Computed values

Pb2ZrTiO6 (P4/mmm) by r²SCAN → hole conductivity effective mass (directional harmonic mean) 0.473 m0, median of the energy distribution of optical transitions 6.102 eV
MoIr2Co (Amm2) by PBEsol → formation energy per atom -0.26 eV atom⁻¹
Co3NiAl2 (Cm), +1.6% biaxial strain in the (100) plane by OFR2 → electronic density of states near the Fermi level (within about 0.2 eV) 0.948 states/eV per atom, spin polarization near EF -45.58 %, largest single-site spin moment (m_max) 1.409 μB
Hf2VTe6 (C2/m) by HSE06+D3(BJ) → electronic density of states near the Fermi level (within about 0.2 eV) 0.177 states/eV per atom, spin polarization near EF 6.65 %, largest single-site spin moment (m_max) 1.963 μB